Relaxed structures from a DFT study of Ni on Ga's site at the Ga core of the 30° Shockley partial in GaAs (F-43m)

They can include metastable forms and reference structures, such as a clean host or a free molecule. Learned potentials proposed many of the starting structures, and made any amorphous part.

The defect in the dipole's cell (As288Ga287Ni, charge -1, net moment 2 μB), relaxed in r2SCAN:
576
Lattice="21.4436 -19.6645 0.9696 20.3312 19.6645 -0.8532 0 0 16.0337" pbc="T T T"
As 12.493 9.413 -0.358
Ga 28.722 10.216 -0.29
As 17.197 6.133 -0.18
Ga 26.464 6.923 -0.206
As 19.49 9.393 -0.163
As 26.427 9.379 -0.211
Ga 14.83 10.219 -0.232
Ga 21.808 10.204 -0.158
As 14.855 12.679 -0.206
Ga 24.116 13.475 -0.153
As 21.916 2.848 -0.065
Ga 17.263 3.682 -0.113
Ga 24.229 3.657 -0.089
As 24.154 6.114 -0.149
Ga 19.52 6.939 -0.148
As 21.806 12.66 -0.124
Ga 17.186 13.49 -0.134
As 17.25 15.945 -0.051
As 24.138 15.931 -0.078
Ga 19.58 16.778 -0.023
As 12.968 -0.456 0.144
As 26.771 -0.352 0.096
Ga 15.214 0.414 0.057
Ga 22.029 0.394 0.055
Ga 12.986 -2.918 0.289
Ga 26.862 -2.799 0.256
As 29.293 -6.923 0.406
As 31.629 -3.563 0.4
Ga 10.728 -6.309 0.468
Ga 31.618 -6.04 0.498
As 10.756 -3.898 0.476
As 8.391 -7.012 0.593
Ga 6.1 -2.901 0.718
Ga 33.984 -2.805 0.856
As 6.14 -0.425 0.858
Ga 3.903 0.445 0.964
As 41.224 -0.423 1.095
Ga 38.931 0.41 1.153
As 4.219 2.888 1.201
As 34.137 -0.361 1.26
Ga 6.58 3.693 1.266
As 6.636 6.15 1.369
Ga 34.473 3.739 1.495
As 34.52 6.183 1.529
Ga 8.981 6.939 1.558
Ga 11.327 10.265 1.619
As 11.427 2.812 1.685
As 32.179 2.981 1.658
As 13.689 6.133 1.724
Ga 29.903 6.976 1.657
As 29.889 9.422 1.688
As 9.582 -0.622 1.765
Ga 27.703 3.63 1.796
Ga 13.744 3.677 1.801
As 27.623 6.103 1.781
Ga 16.019 6.947 1.808
As 16.002 9.403 1.786
As 22.962 9.385 1.842
Ga 18.328 10.213 1.839
Ga 25.273 10.195 1.801
As 25.263 12.649 1.833
As 29.955 -0.371 1.871
As 25.384 2.847 1.921
As 18.433 2.856 1.916
Ga 20.749 3.667 1.926
As 20.681 6.121 1.865
Ga 22.997 6.93 1.853
As 18.34 12.67 1.873
Ga 20.66 13.487 1.891
Ga 25.502 0.388 2.024
As 20.711 15.943 1.973
Ga 23.026 16.774 1.955
As 16.276 -0.416 2.118
As 23.2 -0.421 2.068
Ga 11.765 0.398 2.077
Ga 18.576 0.407 2.076
As 18.728 -16.789 2.201
Ga 21.038 -15.956 2.171
As 21.104 -13.501 2.248
As 21.039 -3.687 2.195
Ga 16.407 -2.869 2.219
Ga 23.353 -2.869 2.196
Ga 16.489 -12.674 2.307
Ga 23.423 -12.68 2.26
As 16.498 -10.223 2.332
As 23.448 -10.224 2.29
Ga 18.806 -9.407 2.289
Ga 25.773 -9.405 2.334
As 18.785 -6.954 2.275
As 25.767 -6.95 2.31
Ga 21.098 -6.137 2.259
As 14.114 -3.706 2.308
As 28.054 -3.667 2.289
Ga 30.361 -2.75 2.322
Ga 32.101 0.631 2.336
Ga 14.152 -6.161 2.351
Ga 28.092 -6.116 2.383
Ga 9.556 -3.011 2.407
As 30.448 -10.25 2.486
Ga 11.871 -9.45 2.462
As 11.859 -7.004 2.493
As 32.79 -6.925 2.535
Ga 7.234 -6.204 2.612
As 7.25 -3.758 2.667
Ga 7.495 0.417 2.745
Ga 35.132 -6.143 2.755
As 35.187 -3.687 2.836
Ga 37.54 -2.888 2.932
As 2.834 -0.424 2.973
Ga 0.549 0.421 3.03
As 37.777 -0.433 3.135
Ga 35.487 0.368 3.219
As 7.795 2.831 3.259
As 35.612 2.856 3.448
Ga 10.169 3.592 3.61
As 10.163 6.077 3.596
Ga 33.37 6.98 3.553
Ga 31.068 3.83 3.671
As 31.044 6.25 3.669
Ga 12.493 6.937 3.702
As 12.494 9.41 3.651
Ga 28.736 10.215 3.711
As 28.829 2.844 3.83
As 14.927 2.855 3.85
As 17.191 6.125 3.829
Ga 26.471 6.93 3.788
As 19.491 9.393 3.845
As 26.433 9.387 3.793
Ga 14.827 10.224 3.777
As 14.847 12.685 3.803
As 21.917 2.852 3.942
Ga 17.255 3.671 3.9
Ga 24.225 3.665 3.91
As 24.16 6.121 3.857
Ga 19.515 6.936 3.861
Ga 21.81 10.207 3.85
As 21.818 12.665 3.883
Ga 17.179 13.49 3.879
Ga 24.131 13.484 3.854
As 24.182 15.945 3.927
Ga 28.917 0.354 3.954
As 17.234 15.946 3.967
Ga 19.561 16.776 3.99
As 19.758 -0.418 4.075
As 26.617 -0.419 4.077
Ga 15.057 0.411 4.091
Ga 22.053 0.401 4.058
As 22.183 -16.781 4.168
Ga 17.572 -15.966 4.222
Ga 24.511 -15.949 4.182
As 17.575 -3.691 4.221
As 24.529 -3.689 4.226
Ga 19.877 -2.87 4.19
As 12.731 -0.435 4.2
As 17.635 -13.506 4.293
As 24.583 -13.494 4.268
Ga 19.944 -12.683 4.261
Ga 26.914 -12.678 4.333
As 19.962 -10.227 4.291
Ga 15.344 -9.416 4.349
Ga 22.278 -9.408 4.29
As 15.324 -6.966 4.34
As 22.263 -6.955 4.273
Ga 17.628 -6.143 4.281
Ga 24.584 -6.139 4.298
Ga 12.939 -2.885 4.301
Ga 26.849 -2.859 4.257
As 13.045 -10.246 4.434
As 26.95 -10.217 4.353
As 29.298 -6.925 4.412
As 31.655 -3.573 4.394
Ga 29.284 -9.396 4.463
Ga 10.669 -6.146 4.485
Ga 31.628 -6.052 4.501
As 10.636 -3.664 4.5
As 8.383 -6.998 4.6
Ga 6.17 -2.902 4.72
Ga 34.031 -2.844 4.848
As 6.418 -0.437 4.816
Ga 32.228 0.635 4.833
Ga 4.091 0.418 4.935
As 41.152 -0.423 5.121
Ga 38.861 0.415 5.188
As 4.248 2.876 5.2
As 34.366 -0.428 5.251
Ga 6.595 3.682 5.26
As 6.646 6.143 5.366
Ga 34.501 3.745 5.472
As 34.529 6.188 5.537
As 32.22 2.965 5.619
Ga 8.986 6.937 5.56
Ga 11.328 10.264 5.627
As 11.384 2.789 5.716
As 13.677 6.116 5.737
Ga 29.9 6.997 5.7
As 29.887 9.437 5.709
Ga 13.724 3.653 5.819
Ga 27.675 3.671 5.818
As 27.616 6.13 5.795
Ga 16.011 6.937 5.817
As 15.998 9.396 5.791
Ga 18.326 10.208 5.845
Ga 25.273 10.189 5.809
As 25.258 12.642 5.846
As 30.228 -0.357 5.948
As 18.439 2.857 5.923
As 25.375 2.852 5.926
Ga 20.753 3.668 5.934
As 20.683 6.122 5.873
Ga 22.998 6.931 5.86
As 22.961 9.384 5.851
As 18.343 12.665 5.876
Ga 20.663 13.486 5.894
Ga 23.033 16.78 5.948
As 20.718 15.943 5.97
As 16.299 -0.42 6.067
As 23.19 -0.422 6.09
Ga 18.592 0.408 6.053
Ga 25.485 0.397 6.067
As 18.714 -16.786 6.212
Ga 21.028 -15.954 6.182
As 21.039 -3.686 6.211
Ga 16.41 -2.873 6.213
Ga 23.352 -2.871 6.211
As 21.099 -13.499 6.258
Ga 16.497 -12.67 6.313
Ga 23.418 -12.673 6.27
As 16.5 -10.219 6.345
As 23.449 -10.218 6.298
Ga 18.808 -9.405 6.301
Ga 25.775 -9.4 6.345
As 18.785 -6.952 6.289
As 25.775 -6.944 6.318
Ga 14.158 -6.163 6.346
Ga 21.097 -6.138 6.272
As 14.117 -3.71 6.286
As 28.074 -3.655 6.296
Ga 30.404 -2.782 6.321
Ga 11.625 0.387 6.274
Ga 11.873 -9.449 6.437
As 11.863 -7.006 6.435
Ga 28.105 -6.113 6.389
As 30.45 -10.253 6.493
As 32.789 -6.928 6.546
Ga 7.228 -6.218 6.63
Ga 9.522 -3.009 6.624
As 7.225 -3.776 6.713
Ga 35.129 -6.144 6.774
As 35.176 -3.686 6.87
As 2.873 -0.416 6.91
Ga 7.351 0.437 6.947
Ga 37.526 -2.877 6.951
Ga 0.582 0.422 6.984
As 37.708 -0.417 7.188
As 9.516 -0.615 7.256
Ga 35.41 0.442 7.308
As 7.757 2.857 7.288
As 35.598 2.9 7.468
Ga 10.147 3.609 7.633
As 10.154 6.088 7.608
Ga 33.367 6.989 7.561
Ga 31.083 3.722 7.658
As 31.066 6.177 7.668
Ga 12.489 6.939 7.711
As 12.494 9.412 7.659
Ga 28.723 10.218 7.727
As 28.812 2.881 7.836
As 17.197 6.134 7.837
Ga 26.461 6.928 7.81
As 26.427 9.382 7.805
Ga 14.83 10.218 7.784
As 14.856 12.678 7.809
Ga 29.006 0.436 7.918
As 14.948 2.854 7.857
Ga 17.263 3.682 7.905
Ga 24.225 3.663 7.928
As 24.153 6.118 7.869
Ga 19.52 6.94 7.87
As 19.49 9.394 7.855
Ga 21.808 10.205 7.86
As 21.806 12.661 7.893
Ga 17.188 13.489 7.882
Ga 24.116 13.474 7.864
As 24.138 15.93 7.939
As 21.916 2.85 7.954
As 17.253 15.944 7.965
Ga 19.582 16.778 7.993
As 19.726 -0.415 8.092
As 26.701 -0.407 8.056
Ga 15.214 0.415 8.076
Ga 22.033 0.397 8.08
As 22.192 -16.782 8.167
Ga 17.574 -15.96 8.238
Ga 24.519 -15.952 8.179
As 17.56 -3.684 8.232
As 24.543 -3.68 8.234
Ga 19.867 -2.866 8.201
As 12.968 -0.455 8.162
As 17.636 -13.501 8.305
As 24.586 -13.496 8.267
Ga 19.945 -12.681 8.272
Ga 26.92 -12.688 8.334
As 19.967 -10.224 8.3
Ga 22.283 -9.405 8.3
As 22.272 -6.95 8.282
Ga 17.617 -6.139 8.291
Ga 24.593 -6.133 8.306
Ga 12.986 -2.917 8.306
Ga 26.867 -2.853 8.265
As 13.026 -10.224 8.443
As 26.951 -10.225 8.36
Ga 15.334 -9.413 8.358
As 15.31 -6.96 8.352
As 29.294 -6.93 8.424
As 31.644 -3.584 8.415
Ga 29.284 -9.402 8.47
Ga 10.729 -6.308 8.485
Ga 31.625 -6.061 8.514
As 10.756 -3.897 8.493
As 8.391 -7.011 8.61
Ga 6.1 -2.901 8.735
Ga 34.001 -2.808 8.87
As 6.14 -0.426 8.875
Ga 3.901 0.445 8.98
As 41.229 -0.423 9.108
Ga 38.939 0.412 9.163
As 4.219 2.888 9.219
As 34.177 -0.367 9.271
Ga 6.58 3.692 9.284
As 6.635 6.15 9.387
Ga 34.485 3.744 9.511
As 34.525 6.188 9.546
Ga 8.98 6.939 9.576
Ga 11.328 10.262 9.637
As 11.426 2.812 9.702
As 32.188 2.999 9.673
As 13.689 6.134 9.742
Ga 29.91 6.986 9.685
As 29.891 9.429 9.707
As 9.581 -0.622 9.782
Ga 13.743 3.678 9.819
As 27.623 6.128 9.806
Ga 16.019 6.948 9.826
As 16.001 9.404 9.803
Ga 25.274 10.194 9.821
As 18.435 2.857 9.934
As 25.387 2.852 9.938
Ga 20.752 3.668 9.946
Ga 27.689 3.669 9.874
As 20.682 6.121 9.883
Ga 22.998 6.931 9.875
As 22.963 9.385 9.86
Ga 18.328 10.214 9.856
As 25.263 12.648 9.85
As 18.34 12.67 9.89
Ga 20.66 13.487 9.908
As 30.05 -0.4 9.975
As 20.71 15.944 9.991
Ga 23.025 16.774 9.972
As 16.279 -0.414 10.136
As 23.231 -0.417 10.083
Ga 11.764 0.398 10.095
Ga 18.58 0.408 10.097
Ga 25.541 0.4 10.064
As 18.729 -16.788 10.216
Ga 21.039 -15.956 10.187
As 21.046 -3.682 10.213
Ga 16.409 -2.867 10.237
Ga 23.362 -2.867 10.22
As 21.105 -13.5 10.265
Ga 16.494 -12.67 10.324
Ga 23.424 -12.679 10.277
As 16.501 -10.219 10.349
As 23.449 -10.223 10.307
Ga 18.809 -9.404 10.307
As 18.789 -6.951 10.292
As 25.769 -6.949 10.328
Ga 21.102 -6.134 10.277
As 14.115 -3.704 10.325
As 28.056 -3.668 10.314
Ga 30.381 -2.807 10.343
Ga 25.774 -9.405 10.352
Ga 14.154 -6.159 10.369
Ga 28.096 -6.121 10.402
Ga 9.555 -3.011 10.425
Ga 32.189 0.657 10.362
As 30.448 -10.25 10.505
Ga 11.874 -9.445 10.481
As 11.86 -7.001 10.511
As 32.792 -6.929 10.556
Ga 7.234 -6.205 10.63
As 7.25 -3.758 10.685
Ga 35.135 -6.147 10.772
Ga 7.493 0.417 10.762
As 35.192 -3.691 10.854
Ga 37.546 -2.889 10.948
As 2.833 -0.424 10.99
Ga 0.548 0.422 11.048
As 37.803 -0.437 11.149
Ga 35.52 0.365 11.237
As 7.795 2.831 11.276
As 35.615 2.854 11.465
Ga 10.169 3.592 11.627
As 10.163 6.077 11.614
Ga 33.375 6.983 11.573
Ga 31.083 3.833 11.702
As 31.05 6.252 11.692
Ga 12.492 6.937 11.72
As 12.493 9.411 11.67
Ga 28.737 10.215 11.734
As 17.191 6.126 11.846
Ga 26.472 6.932 11.823
As 26.433 9.389 11.814
Ga 14.827 10.224 11.795
As 14.846 12.686 11.823
As 14.927 2.856 11.866
As 28.842 2.857 11.865
Ga 17.256 3.672 11.917
Ga 24.233 3.661 11.943
As 24.162 6.118 11.876
Ga 19.515 6.937 11.879
As 19.491 9.393 11.862
Ga 21.81 10.207 11.868
As 21.817 12.666 11.9
Ga 17.178 13.49 11.897
Ga 24.131 13.484 11.872
As 24.181 15.945 11.944
Ga 28.963 0.374 12.04
As 21.923 2.852 11.96
As 17.233 15.946 11.988
Ga 19.56 16.776 12.009
As 19.774 -0.416 12.091
As 26.657 -0.407 12.116
Ga 15.056 0.411 12.108
Ga 22.076 0.401 12.08
As 22.182 -16.78 12.185
Ga 17.573 -15.965 12.239
Ga 24.51 -15.948 12.199
As 17.578 -3.689 12.237
As 24.539 -3.682 12.247
Ga 19.881 -2.867 12.208
As 12.731 -0.435 12.217
As 17.638 -13.505 12.311
As 24.583 -13.493 12.285
Ga 19.946 -12.681 12.278
As 19.964 -10.224 12.308
Ga 22.281 -9.404 12.308
As 22.268 -6.951 12.291
Ga 17.63 -6.141 12.298
Ga 24.59 -6.133 12.318
Ga 12.939 -2.885 12.318
Ga 26.861 -2.849 12.29
Ga 26.915 -12.676 12.35
As 26.95 -10.215 12.371
Ga 15.346 -9.414 12.366
As 15.326 -6.964 12.357
As 29.298 -6.919 12.435
As 31.657 -3.572 12.425
As 13.048 -10.244 12.451
Ga 29.284 -9.392 12.482
Ga 10.669 -6.146 12.503
Ga 31.63 -6.051 12.522
As 10.636 -3.664 12.517
As 8.383 -6.998 12.619
Ga 6.169 -2.902 12.737
As 6.416 -0.437 12.833
Ga 32.278 0.625 12.828
Ga 34.039 -2.844 12.864
Ga 4.089 0.419 12.953
As 41.153 -0.423 13.142
Ga 38.863 0.415 13.213
As 4.248 2.876 13.217
As 34.405 -0.435 13.264
Ga 6.595 3.682 13.277
As 6.646 6.144 13.383
Ga 34.5 3.747 13.492
As 32.231 2.953 13.642
As 34.532 6.189 13.555
Ga 8.986 6.939 13.577
Ga 11.327 10.268 13.646
As 11.385 2.788 13.733
Ga 29.901 6.99 13.727
As 29.889 9.432 13.728
Ga 13.724 3.653 13.836
As 13.677 6.117 13.754
As 27.621 6.117 13.819
Ga 16.011 6.938 13.834
As 15.998 9.396 13.809
Ga 25.272 10.19 13.829
As 25.388 2.847 13.949
As 18.44 2.857 13.938
Ga 27.703 3.65 13.892
As 20.684 6.121 13.889
Ga 22.999 6.928 13.879
As 22.961 9.383 13.867
Ga 18.326 10.208 13.863
As 25.257 12.643 13.864
As 18.343 12.665 13.894
Ga 20.663 13.486 13.912
As 30.32 -0.262 14.013
Ga 20.755 3.667 13.952
As 20.717 15.943 13.988
Ga 23.033 16.781 13.966
As 16.302 -0.421 14.081
As 23.215 -0.417 14.111
Ga 18.595 0.407 14.064
Ga 25.527 0.391 14.137
As 18.713 -16.786 14.231
Ga 21.028 -15.953 14.2
As 21.042 -3.683 14.227
Ga 16.41 -2.873 14.229
Ga 23.355 -2.865 14.233
As 21.1 -13.497 14.275
Ga 16.499 -12.669 14.331
Ga 23.419 -12.67 14.287
As 23.452 -10.214 14.315
Ga 18.809 -9.403 14.318
As 18.787 -6.951 14.306
As 25.782 -6.933 14.337
Ga 21.099 -6.135 14.289
As 14.117 -3.71 14.303
As 28.087 -3.622 14.327
Ga 30.409 -2.704 14.333
Ga 11.625 0.386 14.29
As 16.502 -10.218 14.363
Ga 25.779 -9.391 14.363
Ga 14.158 -6.164 14.362
Ga 28.11 -6.084 14.41
As 30.45 -10.25 14.51
Ga 11.873 -9.451 14.456
As 11.863 -7.007 14.452
As 32.786 -6.923 14.569
Ga 7.228 -6.217 14.648
Ga 9.522 -3.009 14.641
As 7.225 -3.775 14.73
Ga 35.127 -6.142 14.793
As 35.171 -3.686 14.893
As 2.871 -0.416 14.929
Ga 37.52 -2.876 14.971
Ga 0.58 0.422 15.005
Ga 7.351 0.437 14.964
As 37.703 -0.417 15.212
As 9.516 -0.615 15.272
Ga 35.401 0.441 15.339
As 7.757 2.857 15.304
As 35.595 2.9 15.488
Ga 10.148 3.609 15.649
As 10.154 6.088 15.624
Ga 33.355 6.975 15.577
Ga 31.031 3.668 15.674
As 31.061 6.141 15.686
Ga 12.489 6.94 15.728
Ni 28.987 0.341 15.85
As 28.812 2.715 15.852
As 14.948 2.854 15.872
As 19.723 -0.416 16.105
As 22.191 -16.781 16.185
Ga 24.519 -15.951 16.197
As 17.558 -3.687 16.248
Ga 19.864 -2.868 16.216
Ga 17.572 -15.961 16.257
As 17.636 -13.502 16.323
As 24.586 -13.495 16.284
Ga 19.945 -12.681 16.289
As 19.967 -10.224 16.317
Ga 22.283 -9.403 16.317
As 22.273 -6.949 16.298
Ga 17.615 -6.141 16.308
Ga 24.594 -6.124 16.323
As 24.548 -3.673 16.25
Ga 26.92 -12.686 16.351
As 26.951 -10.223 16.376
Ga 15.33 -9.418 16.375
As 15.308 -6.964 16.368
As 13.022 -10.233 16.46
Ga 29.283 -9.395 16.486
